* Ba2BrIO4Y2 [P4mm]: r²SCAN electron effective mass m* 0.63 mₑ
* Al2CoCuNi [P3m1], under 3 GPa pressure: HSE06 electronic density of states near the Fermi level (within about 0.2 eV) 0.350 states/eV per atom